First-principles data

With r2SCAN, we obtain for a neutral Co vacancy in full-Heusler Co2MnAl (Co-rich conditions) a formation enthalpy of 1.73 eV.